Calculated properties

compound	space group	system	theory	mean lattice constant a (of the host's cell) [Å]
Mo	Im-3m	ordered alloy with Sc on 1 of 16 Mo sites, Mo15Sc (Pm-3m), neutral cell	RPBE	3.189